DFT results

## Bi2Sb2SeTe5 (C2/m)
rev-vdW-DF2 results
mixing energy relative to Sb4SeTe5 and Bi4SeTe5 in the C2/m structure: 5.822 meV/atom